compound, case, theory, remark, result
w-AlN, "pair made of a N vacancy and Be at the Al position, defect charge of +2", r2SCAN meta-GGA, -, "net Bader charge of one nitrogen atom located 2.1 Å from the centre of the defect -2.41 e; N Bader charge (mean of 2 atoms, 2.2 Å from defect centre) -2.41 e; average Bader charge of 2 Al atoms 2.9 Å from the defect center (lower-valued of 2 types at that distance) 2.33 e; q_Bader(Al) for one atom 2.9 Å from the defect center (higher of 2 distinct values at this distance) 2.40 e; Al Bader charge (mean of 2 atoms, 3.1 Å from defect centre) 2.40 e; net Bader charge of one aluminum atom located 3.2 Å from the centre of the defect 2.37 e"
TiN(111) slab capped by a complete layer of NH in place of the next N plane, "surface N atom (bonded to 3 Ti, and to C of the adsorbate; 0.2 Å above the adsorbate-free surface's top heavy atom) beside intact adsorbed CO, adsorbed at a surface density of 1.08 × 10¹⁴ per cm²", r2SCAN on r2SCAN+rVV10 geometries, an idealized termination; a bond of the surface opens, "Bader charge on N in the ground state -1.55 e; Q_Bader of N (final state, incl. core-hole charge) -1.31 e"
surface-hydroxylated m-HfO₂(1̄11) (2.3 OH_t and 2.3 OH_br per nm²), "N atom (bonded to 2 C and Sn; N-C 1.44 to 1.45 Å, N-Sn 2.07 Å) of intact adsorbed Sn(NMe2)4, adsorbed at a surface density of 0.76 × 10¹⁴ per cm²", r2SCAN on r2SCAN+rVV10 geometries, "at best metastable, as a reacted form is lower", "Bader charge on N in the ground state -1.28 e; Q_Bader of N (final state, incl. core-hole charge) -1.19 e; increase in the adsorbate's Bader electron population with the core hole (an overestimate of the charge transfer) 0.15"
"bare cubic TaN(100), distorted", "N atom (bonded to 2 C and Si, and to Ta of the surface; one of 2 alike) of intact adsorbed SiH(NMe2)3, coverage 0.65 per nm²", r2SCAN on r2SCAN+rVV10 geometries, "the thin slab distorts; the surface is metastable, as it has a lower form", Bader charge on N in the ground state -1.38 e